DFT results

With PBEsol on HSE06 geometries, we obtain for carbon incorporated on the oxygen sublattice in α-alumina (charge 0, spin 1, about C2 symmetry, nucleus: O with 4 Al at 1.85 to 1.98 Å, 2.72 Å from the atom with the most spin, mean of 2 alike) an isotropic ¹⁷O hyperfine constant A_iso of -4.47 MHz, a ¹⁷O dipolar hyperfine coupling T (A∥ = a_iso + 2T) of -3.14 MHz, a ¹⁷O CQ of 2.32 MHz and a local spin population from Voronoi analysis of 0.037 electrons.
With r2SCAN on HSE06 geometries, we obtain for arsenic incorporated on the silicon sublattice complexed with aluminum incorporated on the silicon sublattice in low quartz (silica) (charge -1, spin 1/2, about C1 symmetry, nucleus: O with 2 Si at 1.62 Å, 4.19 Å from the atom with the most spin) (remark: this charge is never the stable one; in a test radical the isotropic part was over 25% off the all-electron value) an isotropic ¹⁷O hyperfine constant A_iso of -4.94 MHz and a ¹⁷O dipolar hyperfine coupling T (A∥ = a_iso + 2T) of -2.77 MHz.
With DD-PBE0 on HSE06 geometries, we obtain for interstitial Cu in monoclinic HfO2 [P21/c] (charge 0, spin 1/2, about C1 symmetry, nucleus: O with 4 Hf at 2.09 to 2.30 Å and 1 Cu at 2.20 Å, 2.2 Å from the atom with the most spin) (remark: this charge is never the stable one) an isotropic ¹⁷O hyperfine constant A_iso of -52.2 MHz, a ¹⁷O dipolar hyperfine coupling T (A∥ = a_iso + 2T) of -10.6 MHz, a ¹⁷O CQ of 1.30 MHz and a local spin population from Voronoi analysis of 0.076 electrons.
With r2SCAN on HSE06 geometries, we obtain for interstitial F next to interstitial H in monoclinic ZrO2 [P21/c] (charge +1, spin 1/2, about C1 symmetry, nucleus: O with 3 Zr at 2.07 to 2.18 Å and 1 O at 2.25 Å, 2.25 Å from the atom with the most spin) (remark: in a test radical the isotropic part was over 25% off the all-electron value) an isotropic ¹⁷O hyperfine constant A_iso of -58.5 MHz and a ¹⁷O dipolar hyperfine coupling T (A∥ = a_iso + 2T) of -35.7 MHz.
Calculations on a vacancy of O in β-Ga2O3 [C2/m] (charge +1, spin 1/2, on the O site with 3 Ga at a mean 1.91 Å, about Cs symmetry, nucleus: O with 3 Ga at 1.84 to 1.95 Å, 1.84 Å from the atom with the most spin, mean of 2 alike) with HSE06 (remark: this charge is never the stable one) yield an isotropic ¹⁷O hyperfine constant A_iso of -46.4 MHz, a ¹⁷O dipolar hyperfine coupling T (A∥ = a_iso + 2T) of -9.81 MHz, a ¹⁷O CQ of 6.72 MHz, an asymmetry parameter of the electric-field-gradient (EFG) tensor of 0.15, a local spin population from Voronoi analysis of 0.060 electrons and a s-orbital spin population in the atom's PAW sphere of 0.005 electrons.
Calculations on P on O's site in wurtzite ZnO [P63mc] (charge 0, spin 1/2, about C1 symmetry, nucleus: O with 4 Zn at 1.97 to 1.99 Å, 3.29 Å from the atom with the most spin) with HSE06 yield an isotropic ¹⁷O hyperfine constant A_iso of -14.9 MHz, a ¹⁷O dipolar hyperfine coupling T (A∥ = a_iso + 2T) of -6.34 MHz, a ¹⁷O CQ of -0.56 MHz, an asymmetry parameter of the electric-field-gradient (EFG) tensor of 0.52, a local spin population from Voronoi analysis of 0.037 electrons and a s-orbital spin population in the atom's PAW sphere of 0.002 electrons.
Calculations on nitrogen incorporated on the oxygen sublattice complexed with aluminum incorporated on the zinc sublattice in IGZO (InGaZnO₄) [#10] (Ga and Zn ordered in rows, charge +1, spin 1/2, on the O site with 2 Ga and 2 Zn at a mean 2.03 Å, about Cs symmetry, nucleus: O with 2 Ga at 1.89 to 2.17 Å and 2 Zn at 1.96 to 1.99 Å, 2.81 Å from the atom with the most spin, mean of 2 alike) with HSE06 yield an isotropic ¹⁷O hyperfine constant A_iso of -11.0 MHz, a ¹⁷O dipolar hyperfine coupling T (A∥ = a_iso + 2T) of -5.20 MHz, a local spin population from Voronoi analysis of 0.027 electrons, a s-orbital spin population in the atom's PAW sphere of 0.002 electrons and a Np↑ − Np↓ in the atom's PAW sphere of 0.024 electrons.
With r2SCAN on HSE06 geometries, we obtain for an indium-site vacancy complexed with titanium incorporated on the indium sublattice in bixbyite indium oxide (charge -1, spin 1/2, on the In site with 6 O at a mean 2.18 Å and the In site with 6 O at a mean 2.19 Å, about C1 symmetry, nucleus: O with 3 In at 2.20 to 2.27 Å, with the most spin) (remark: this charge is never the stable one; in a test radical the isotropic part was over 25% off the all-electron value) an isotropic ¹⁷O hyperfine constant A_iso of -91.3 MHz and a ¹⁷O dipolar hyperfine coupling T (A∥ = a_iso + 2T) of -112 MHz.
Calculations on a silicon-site vacancy in hafnon (hafnium silicate) (charge 0, spin 1, about C1 symmetry, nucleus: O with 1 Si at 1.63 Å and 2 Hf at 2.15 to 2.23 Å, 3.28 Å from the atom with the most spin) with DD-PBE0 on HSE06 geometries (remark: a lower, rearranged state exists; the state is in doubt) yield an isotropic ¹⁷O hyperfine constant A_iso of -1.58 MHz, a ¹⁷O dipolar hyperfine coupling T (A∥ = a_iso + 2T) of -1.29 MHz and a local spin population from Voronoi analysis of 0.012 electrons.
Calculations on an oxygen-site vacancy complexed with aluminum incorporated on the hafnium sublattice in HZO (HfZrO₄) [#7] (polar orthorhombic phase, Hf and Zr in alternate (001) planes, charge 0, spin 1/2, on the O site with 2 Hf and 2 Zr at a mean 2.19 Å, about C1 symmetry, nucleus: O with 2 Hf at 2.14 to 2.21 Å and 2 Zr at 2.14 to 2.26 Å, 2.21 Å from the atom with the most spin) with HSE06 yield an isotropic ¹⁷O hyperfine constant A_iso of -11.4 MHz, a ¹⁷O dipolar hyperfine coupling T (A∥ = a_iso + 2T) of -3.53 MHz, a ¹⁷O CQ of -1.43 MHz, an asymmetry parameter of the electric-field-gradient (EFG) tensor of 0.34, a local spin population from Voronoi analysis of 0.057 electrons and a s-orbital spin population in the atom's PAW sphere of 0.001 electrons.
Calculations on a vacancy of Mg next to interstitial H in MgO [Fm-3m] (charge +1, spin 1, about Cs symmetry, nucleus: O with 5 Mg at 2.12 to 2.24 Å, with the most spin) with r2SCAN on HSE06 geometries (remark: HSE06, which gave the structure, may spread the hole too far; in a test radical the isotropic part was over 25% off the all-electron value) yield an isotropic ¹⁷O hyperfine constant A_iso of -38.0 MHz and a ¹⁷O dipolar hyperfine coupling T (A∥ = a_iso + 2T) of -44.7 MHz.
With HSE06, we obtain for O on N's site in Si2N2O [Cmc21] (charge 0, spin 1/2, about C1 symmetry, nucleus: O with 2 Si at 1.62 Å, 3.48 Å from the atom with the most spin) (remark: this charge is never the stable one) an isotropic ¹⁷O hyperfine constant A_iso of -7.25 MHz, a ¹⁷O dipolar hyperfine coupling T (A∥ = a_iso + 2T) of -1.45 MHz, a ¹⁷O CQ of -5.46 MHz, an asymmetry parameter of the electric-field-gradient (EFG) tensor of 0.05, a local spin population from Voronoi analysis of 0.036 electrons and a s-orbital spin population in the atom's PAW sphere of 0.001 electrons.
Calculations on a vacancy of O in rutile TiO2 [P42/mnm] (charge 0, spin 1, about C1 symmetry, nucleus: O with 3 Ti at 1.75 to 2.03 Å, 5.78 Å from the atom with the most spin) with PBEsol on HSE06 geometries yield an isotropic ¹⁷O hyperfine constant A_iso of 1.96 MHz, a ¹⁷O dipolar hyperfine coupling T (A∥ = a_iso + 2T) of -0.72 MHz, a ¹⁷O CQ of 1.09 MHz and a local spin population from Voronoi analysis of 0.011 electrons.